First-principles data

Formula  Space group  System  Theory  Remark  Result
ordered SnS₁.₇₅Te₀.₂₅  P3m1, #156  -  LDA  doubtful: the cells may differ in a second way, such as a distortion that only some of them made, so their differences needn't come from the stated change  density of states N(E) averaged over approximately EF ± 0.4 eV 0.402 states/eV per atom
ZnInPSe  R3m, #160  -  PBEsol  -  CBM effective mass 0.07 m_e
BaVAs2O8  C2/m  at 10 GPa  HSE06  -  max. atomic spin moment ms 0.976 Bohr magnetons
SrCu₃Ge₄O₁₂  Im3̄, #204  -  PBEsol  -  mean atomic volume 9.6 Å^3/atom
Ba₂AuCuAs₂  P6̄m2, #187  pressurized to 4 GPa  PBEsol  -  calculated band gap 0.00 eV
RuIrCo  P3m1  -  PET-OMat-S (machine-learned potential)  -  Hill shear modulus 141.5 GPa; polycrystalline Young's modulus (Hill) 355.7 GPa; elastic modulus C11 466.9 GPa; elastic modulus C12 143.5 GPa; elastic modulus C13 130.3 GPa; elastic modulus C33 453.6 GPa
Ca₄AgGeN₂  Amm2, #38  -  r²SCAN  -  formation enthalpy -0.76 eV atom⁻¹
WCu₂Al₈  C2/m, #12  -  PET-MAD-S 1.6 (machine-learned potential)  -  mean atomic volume 14.6 Å^3/atom